Computed values

crystal  symmetry  theory  average of the 6 shortest interatomic distances from the Ti site [Å]
TiSn₃O₈  P2  PBEsol  1.981